Simulation summary

Crystal, Symmetry, Case, Functional, Remark, Result
Sr2IrNiO6, I4/m, "Sr-site K, 1/8 substitution", r2SCAN+rVV10, -, calculated widest gap near the Fermi level 0.367 eV; calculated gap between filled and empty levels 0.000 eV
Ir6SnGe2B6, Fmmm, -, optPBE-vdW, doubtful: it includes the strain energy of another functional's geometry, formation energy -0.05 eV/atom
Pt3Te2, R32, -, DFT-PBEsol, -, bulk modulus 123 GPa
Pb7Se6Te, C2/m, "(0 0 1) surface plane, 9.6 Å slab", DFT-HSE06, -, electron affinity 3.31 eV
Ga3B2P3Sb2, R3m, "(11-20) surface plane, 5.6 Å slab", DFT-r2SCAN, -, surface energy 0.59 J/m2
ZrTa2WC4, I-4m2, "(1 0 0) surface plane, 11.2 Å slab", DFT-PBEsol, -, work function 3.55 eV
La5Zn3, P4/mmm, "Zn-site Ga (site 1 of 2), 1/12 substitution", DFT-HSE06, doubtful: it includes the strain energy of another functional's geometry, substitution energy -0.51 eV
Pt2Al3, P-3m1, "Nb substituting for Al (6-fold site), 1 in 18", AM05, doubtful: it includes the strain energy of another functional's geometry, substitution energy 2.56 eV
LaYNi4Sn2, P-6m2, -, PET-OMat-S (machine-learned potential), -, volume 18.8 Å³/atom
Zr2TiSnS2Se6, P1, -, HSE06+D3(BJ), -, formation energy -1.21 eV/atom
NbNi2Al5, I4/mmm, -, MACE-MPA-0 (machine-learned potential), without LO-TO splitting, highest zone-center phonon frequency 371 cm-1
IrNi2CuAl4, Pmm2, "Ni-site Au (site 2 of 4), with 12.5% gold", DFT-r2SCAN, -, density of states within about 0.4 eV of the Fermi level 0.303 states/eV per atom